Calculated properties

According to LDA+U, the Y_{Ba} defect (8-fold site) in Ba6Ni5O15 (R32) (1 out of 6) has a net spin magnetic moment per cell of 5 μB and a highest spin moment of any atom of 1.772 μB.

At the PBEsol level, a (100)-oriented film of HfTiV2O8 (about 10 Å thick, orientation given in the ordered crystal's axes, with sulfur in place of the outermost oxygen) shows a mean nearest-neighbour (NN) spacing of 1.956 Å, a geometric thickness (center to center of the outermost atoms) of 10.48 Å and a substituent–host nearest-neighbor distance in the film of 2.363 Å.

According to r²SCAN+SOC, the (001) surface of Ir2Si (Pnma) (11.5 Å film) has an E_vac − EF of 5.05 eV.

According to HSE06, the Cd_{Ag} defect in Ti3Ag (P4/nmm) (1 out of 8) has a DOS within ~0.4 eV of EF of 0.767 states/eV per atom.